## diamond cubic Si in Fd-3m, Al on Si's site next to interstitial Fe, charge +1, spin 2, about Cs symmetry, nucleus: Si with 3 Si at 2.35 to 2.36 Å, 1 Al at 2.46 Å and 1 Fe at 2.80 Å, 2.8 Å from the atom with the most spin
PBEsol on HSE06 geometries results
remark: the isotropic part lacks core polarization
A$_{iso}$(²⁹Si): -9.37 MHz
²⁹Si anisotropic hyperfine parameter b (with A∥ = a + 2b): -0.96 MHz